| Formula | Space group | Method | Remark | Energy of mixing from Fe3Ge and Co3Ge in the Pm-3m structure [meV/atom] |
|---|---|---|---|---|
| tetragonal Fe2CoGe | No. 123 | r²SCAN | doubtful: the cell and its end members may not have kept one structure | -29.85 |